Calculated properties

- RhNi8S8 (No. 225): DFT-r2SCAN compression modulus 125 GPa
- Mg4B6O13 (No. 217): DFT-r2SCAN EFG V_zz (Mg) -1.78 ×10²¹ V/m², η of the EFG at Mg 0.00, Mg quadrupolar coupling magnitude 8.58 MHz, frequency of the uppermost Mg NQR line 2.57 MHz, EFG V_zz (B) -0.147 ×10²¹ V/m², η of the EFG at B 0.00
- ordered Na0.5Li1.5PaS3 (No. 12): DFT-r2SCAN Pa 6d PDOS at E_F (states/eV/Pa atom) 0.22, Pa 5f PDOS at E_F (states/eV/Pa atom) 0.76, S 3p PDOS at E_F (states/eV/S atom) 0.017
- C15 Fe2Np (No. 227): DFT-r2SCAN ω_p 2.93 eV, RMS Fermi velocity 1.92 ×10⁵ m/s, ρ·λ 14.2 ×10⁻¹⁶ Ω m², spin polarisation of the current 7 %
- CuCa2F6 (No. 64): DFT-r2SCAN hole effective mass along [010] 26 m_e, c-axis hole mass m_h,c 26 m_e
- gamagarite (Ba2FeV2O9H): r2SCAN+U mean-field transition temperature T_MF 49 K, Weiss temperature -62 K, magnon bandwidth 4.4 meV, maximum magnon propagation speed 2.0 km s⁻¹
- GaIrTi2 (No. 65): DFT-r2SCAN NN Ti–Ga separation 2.75 Å, NN Ti–Ir separation 2.75 Å
- ordered LaSb0.2P0.8 (No. 12): r2SCAN+rVV10 NN La–P separation 2.99 Å, NN La–Sb separation 3.17 Å